Simulation summary

* In1 La1 Y14 (space group Amm2): DFT (r2SCAN) resistivity–mean free path product along the worst axis 66.9 ×10⁻¹⁶ Ω m², transport spin polarization 1 %
* Fe1 Ir6 V1 (space group P4/mmm): DFT (r2SCAN) resistivity–mean free path product along the worst axis 11.7 ×10⁻¹⁶ Ω m²
* Ge2 Mg1 Pt4 (space group P42/mnm): DFT (r2SCAN) resistivity–mean free path product along the worst axis 14.0 ×10⁻¹⁶ Ω m²
* Ca1 Ga1 Sr1 Zn1 (space group Amm2): DFT (r2SCAN) resistivity–mean free path product along the worst axis 40.9 ×10⁻¹⁶ Ω m²
* Cu9GaAl2 (space group P4/mmm): DFT (r2SCAN) resistivity–mean free path product along the worst axis 7.72 ×10⁻¹⁶ Ω m²
* Ba2 Pt4 Sc1 Sn3 (space group P-4m2): DFT (r2SCAN) resistivity–mean free path product along the worst axis 49.9 ×10⁻¹⁶ Ω m²
* Al3 Ir2 Y1 (space group P6/mmm): DFT (r2SCAN) resistivity–mean free path product along the worst axis 24.6 ×10⁻¹⁶ Ω m², transport spin polarization -7 %
* Fe1 Ru5 V6 (space group Immm): DFT (r2SCAN) resistivity–mean free path product along the worst axis 11.4 ×10⁻¹⁶ Ω m², transport spin polarization 14 %
* Ir1 Ni1 Yb1 (space group Imma): DFT (r2SCAN) resistivity–mean free path product along the worst axis 14.3 ×10⁻¹⁶ Ω m², transport spin polarization 17 %
* Ca1 Pd1 Sb1 (space group P-6m2): DFT (r2SCAN) resistivity–mean free path product along the worst axis 20.3 ×10⁻¹⁶ Ω m²
* ScZr2Fe9 (space group R-3m): DFT (r2SCAN) resistivity–mean free path product along the worst axis 30.8 ×10⁻¹⁶ Ω m², transport spin polarization 14 %
* Al2 Ni2 Zn1 (space group P4/mbm): DFT (r2SCAN) resistivity–mean free path product along the worst axis 17.4 ×10⁻¹⁶ Ω m²
* HfFe3Ge2 (space group P63/mmc): DFT (r2SCAN) resistivity–mean free path product along the worst axis 25.3 ×10⁻¹⁶ Ω m²
* Ag2 Au3 Zn3 (space group Immm): DFT (r2SCAN) resistivity–mean free path product along the worst axis 10.3 ×10⁻¹⁶ Ω m²
* Ag1 Cl6 Mn1 Tl2 (space group I4/m): r²SCAN+U+rVV10 resistivity–mean free path product along the worst axis 86.5 ×10⁻¹⁶ Ω m², transport spin polarization 100 %
* C3 W2 Y4 Zn3 (space group C2/c): DFT (r2SCAN) resistivity–mean free path product along the worst axis 53.1 ×10⁻¹⁶ Ω m²